Calculated properties

PBEsol gives the Mo2W3Si10 (010) surface (Fmmm) (slab thickness = 7.8 Å) (remark: doubtful) a density of states within about 0.2 eV of the Fermi energy of 0.591 states/eV per atom.